Formula; Space group; System; Theory; Remark; Result
HI adsorbed on Mo(110) precovered with 2.3 (EtCp) per nm²; -; 1.75 nm² cell; rev-vdW-DF2; "this method missed its lab check on clean surfaces; an adsorbed state may be short-lived; only a state on top of the layer, and a chemisorbed one may have been missed"; binding energy to the surface (negative if bound) -0.30 eV
surface reaction Al(C2H5)3Cl* + ZrCl3* → Al(C2H5)2Cl* + Zr(C2H5)Cl3* on an Al-terminated (110) slab of D0_23 ZrAl3; -; -; harmonic transition-state theory on rev-vdW-DF2; "this method missed its lab check on barriers; the saddle is only one stage's, and another may be higher; DFT didn't follow the whole path"; "log₁₀(k1/s⁻¹), forward step, per site with θ = 1 for each adsorbed reactant, T = 200 °C 8.2; log₁₀(k1/s⁻¹), forward step, per site with θ = 1 for each adsorbed reactant, T = 300 °C 8.8; log₁₀(k1/s⁻¹), forward step, per site with θ = 1 for each adsorbed reactant, T = 400 °C 9.2; log10 of the site-normalized backward rate constant in s⁻¹ at unit coverages, 300 °C 0.7"
gaseous Ir(C2H5)(hfac)I(CO)2; -; hfac: hexafluoroacetylacetonate; ωB97X-D3(BJ); -; total dipole moment 4.39 D
wurtzite ZnO; P63mc; Sb on Zn's site, net spin 0 μB at charge +3 and 1 μB at charge +2, in a metastable form at charge +2; HISS; "one charge is never the lowest (negative U); from an extrapolated curve; such barriers missed their lab check, and real ones can be far lower"; "classical electron trapping barrier from configuration-coordinate potential energy curves, defect charge +3 before capture 0.00 eV; Marcus barrier for electron capture in charge state +3 0.00 eV; hole capture barrier from Marcus theory (initial charge state +2) 0.50 eV"
amorphous oxide with a metal composition of In:Ga:Zn = 3:1:1; -; "In atom (bonded to 6 O; 3.74 Å from the defect) at an O vacancy (charge +2; the missing O was bonded to 2 In and 2 Zn; nearest metals Zn at 2.2 Å, In at 2.5 Å, Zn at 2.6 Å, In at 2.7 Å and Zn at 3.6 Å)"; LAK on r2SCAN geometries; "such values missed their lab check, which had only other elements; a learned potential made the glass; the sign means little, as η is near 1"; quadrupole coupling constant C_Q of ¹¹⁵In 169 MHz
aqueous reaction of the HF2⁻ ion with Sc(OH)2(H2O)–OSi(OH)3 (a molecular model of scandium silicate) to cleave the Sc–O linkage; -; explicit solvation by 3 further H2O, 1 mol dm⁻³ etchant, mechanism in which the metal first coordinates the new ligand; ωB97M-V/C-PCM//B3LYP-D4; "this method missed its lab check; the change with temperature is unreliable; the metal has fewer neighbors than in many solids, so may react far more easily than its film; the metal may hold too few waters; ωB97M-V's barriers on metals are below measured ones; forms with a further bridge, which can be much lower, were left out"; log10 of the Eyring rate constant per bond (s⁻¹) at 80 °C and 1 M etchant 6.5
α-cristobalite SiO2(101) surface with a single-silanol density of 4.9 nm⁻²; -; "reaction O-SbCl2* + Sb(SiMe3)3 → O-SbCl(Sb(SiMe3)2)* + SiMe3Cl (ligand swap with a co-reactant; following O-H* + SbCl3 → O-SbCl2* + HCl; the grafted Sb is bonded to one O of the surface), A = 1.63 nm² per surface cell"; r2SCAN+rVV10; -; "zero-point vibrational contribution to the activation energy out of the adsorbed precursor state -0.01 eV; ΔZPE of the transition state relative to the separated reactants 0.01 eV; ΔE_ZPE of adsorption, prior to reaction 0.01 eV; change in zero-point energy from the separated reactants to the separated products -0.01 eV"
substitutional potassium on an copper site in a-Cu50Ta50; -; sample mean, one value per site; r2SCAN; "not checked against measurements; a learned potential made the glass; only 2 sites gave a value"; substitutional defect formation energy (bulk K and bulk Cu reservoirs) 5.16 eV
transition state for conversion of Nb(OH)Cl4 and H2O into Nb(OH)2Cl3 and HCl by homogeneous vapor-phase protonolysis; -; on the S = 0 spin surface; ωB97X-D3(BJ); -; "imaginary frequency magnitude 510 cm^-1; overall charge on the first reactant's atoms by Hirshfeld (stockholder) partitioning 0.03 e"
H-capped Ge(111) surface, one H per top-layer Ge atom; -; "reaction Ge-H* + Si2Cl6 → Ge-Si(SiCl3)Cl2* + HCl (ligand exchange on a hydrogen-ended surface; SiCl3 = trichlorosilyl), A = 1.25 nm² per surface cell"; RPBE//r2SCAN+rVV10; not checked against measurements; "adsorption energy prior to reaction, negative for binding 0.37 eV; ΔE_rxn from the separated reactants to the separated products 1.06 eV; energy change from separated reactants to products still adsorbed on the surface 1.10 eV; desorption energy of the volatile product -0.04 eV"
reaction Ru(acac)2(CO)2* → Ru(acac)2(CO)* + CO* on Ru(10-15) precovered with 5.9 Si per nm²; -; 1.69 nm² cell, acac: acetylacetonate; RPBE//rev-vdW-DF2; -; apparent activation barrier, referenced to the gas-phase reactant 0.88 eV
Al7 Ga1 N8; Cm; substitutional gold impurity at the aluminum site (Au_Al), atomically ordered alloy, substitution at the 2a Wyckoff site, 4 neighbouring N atoms, average site–N distance 1.90 Å, atoms exchanged with the pure elements; r2SCAN with HSE06 band edges; not checked against measurements; "defect formation enthalpy with the Fermi energy at midgap 8.09 eV; equilibrium charge state for a mid-gap Fermi level -1 e"
CH2C(O)O* dissociation to CHC(O)O* + H* at the (111) surface of platinum; -; -; RPBE//rev-vdW-DF2; -; Ea from the adsorbed reactant 0.44 eV
F⁻-mediated splitting of Ge(OH)3-OGe(OH)3 (GeO2 model cluster) at its Ge–O bond under aqueous conditions; -; 2 added explicit waters, c(etchant) = 1 mol/L, along the associative path; PBE0-D3(BJ)/SMD//B3LYP-D4; this method missed its lab check; "ΔG‡ at 25 °C (maximum rise in G from the reactants or any prior minimum) 53.0 kJ/mol; log10 of the Eyring rate constant per bond (s⁻¹) at 25 °C and 1 M etchant 3.5"
H loss from adsorbed NH3 to give NH2* and H* on the Al/Co termination of CoAl(110) after preadsorption of 3.3 I atoms nm⁻²; -; in-plane cell area 0.91 nm²; rev-vdW-DF2; not checked against measurements; ΔE of reaction with adsorbates at infinite separation -0.52 eV
single In adatom on the Ni(100) surface; -; -; transition-state theory on RPBE; the same calculation in r2SCAN+rVV10 missed its lab check on barriers; "site-to-site jump frequency per path along the easiest direction at 25 °C 4.6e+08 s⁻¹; site-to-site jump frequency per path along the easiest direction at 100 °C 2.4e+09 s⁻¹; site-to-site jump frequency per path along the easiest direction at 250 °C 1.6e+10 s⁻¹; site-to-site jump frequency per path along the easiest direction at 400 °C 4.7e+10 s⁻¹"
amorphous oxide with a metal composition of In:Ga:Zn = 2:1:1; -; "In atom (neighbours O at 2.08, 2.18, 2.21, 2.28 and 2.31 Å; H at 2.02 Å; nearest metal Zn at 2.96 Å; 2.02 Å from the defect) at an O vacancy with one H 2.0 Å away (charge 0; as H on metal; the missing O was bonded to 2 In and 2 Zn; the metals nearest to the vacant site are In at 2.1 Å, In at 2.2 Å, Zn at 2.2 Å, Zn at 2.4 Å and Zn at 3.4 Å)"; HSE06 on r2SCAN geometries; "not checked against measurements; a learned potential made the glass; it may ionize in a larger cell; this method's Ga and In couplings were 30 to 70% too small in two measured radicals; the isotropic part lacks core polarization; this form is never the stable one in HSE06"; "a_iso(¹¹⁵In) 253 MHz; smallest-magnitude principal value of the ¹¹⁵In hyperfine tensor 243 MHz; intermediate-magnitude principal value of the ¹¹⁵In hyperfine tensor 244 MHz; ¹¹⁵In A-tensor principal value (largest by absolute value) 273 MHz"
Ga2O3 with an amorphous structure; -; O atom (neighbours Ga at 1.84 Å (which has 4 O), Ga at 1.85 Å (4 O), Ga at 2.13 Å (5 O)), melt-quench model no. 7, without defects, 1 eV smearing, energy calibration from the experimental ZnO peak position; r2SCAN with half a core hole; "such values missed their lab check; a learned potential made the glass"; "O K-edge absorption threshold (taken at a cross-section of 0.25 Mb) 532.64 eV; O K-edge XAS intensity-weighted average energy (IWAE, 528–548 eV) 539.20 eV; O K-edge XAS peak position (1st of 4 peaks) 534.6 eV; O K-edge XAS peak position (peak 2 of 4) 538.3 eV; energy of the 3rd of 4 peaks in the O K-edge XAS spectrum 540.3 eV; photon energy of the 4th of 4 absorption maxima at the oxygen K edge 543.4 eV"
aqueous cleavage of the Si-O bond of Si(CH2CH2CF3)(OH)2-OSiH3 (a cluster model of a low-k film or a silane's monolayer) by HF; -; 3 added explicit waters, c(etchant) = 1 mol/L, along the associative path; ωB97M-V/C-PCM//B3LYP-D4; "this method missed its lab check; the change with temperature is unreliable"; log10 of the Eyring rate constant per bond (s⁻¹) at 80 °C and 1 M etchant 0.7
the aqueous cleavage of the Ge-O bond of GeF3-OGe(OH)3 (a cluster model of GeO2) by H2O2 (keeping its O-O bond); -; 3 further explicit waters, etchant at 1 mol/L, associative path; ωB97M-V/C-PCM//B3LYP-D4; this method missed its lab check; Gibbs free energy barrier at 25 °C (largest rise from the reactants or any preceding minimum, including off-path minima) 49.7 kJ/mol
Ni substituting for one Mo atom at a depth of 2.4 Å in Si-terminated hexagonal MoSi2(10-11); -; -; BEEF-vdW on rescaled rev-vdW-DF2 geometries; the same calculation in rev-vdW-DF2 missed its lab check on pure metals; "formation energy of substitutional Ni with respect to elemental solid Mo and ferromagnetic bulk Ni 0.96 eV; impurity segregation energy, E(this site) − E(same site type 4.6 Å deep) -0.71 eV"
a-InGaO (In:Ga = 1:2); -; "Ga atom (with a share of the trapped electrons; neighbours O at 1.89, 1.92 and 2.04 Å; nearest metal Ga at 2.41 Å; 1.59 Å from the defect) at an O vacancy (charge 0; the missing O was bonded to 3 Ga; nearest metals Ga at 1.6 Å, Ga at 2.0 Å, Ga at 2.1 Å, In at 3.3 Å and Ga at 3.4 Å)"; HSE06 ΔSCF on r2SCAN geometries; "not checked against measurements; a learned potential made the glass; includes a lasting rearrangement of the glass"; ΔBE(Ga 2p) relative to the Ga mean in the defect-free film -0.39 eV
amorphous oxide with a metal composition of In:Ga:Zn = 2:1:3; -; O atom (bonded to 1 In, 1 Ga and 1 Zn at 1.86 to 2.08 Å), quenched sample no. 5, free of defects; LAK on r2SCAN geometries; "such values missed their lab check; a learned potential made the glass"; ¹⁷O C_Q 4.85 MHz
5-coordinate surface site on α-AlF3(01-12); -; reaction Al(dmae)2* + F* → Al vacancy + AlF(dmae)2(g) (dmae = 2-dimethylaminoethoxide) at a top Al atom (originally bonded to 5 F), surface area of 1.92 nm² per cell; r2SCAN+rVV10; "not checked against measurements; a state may be metastable"; ΔE_des of the etch product 6.03 eV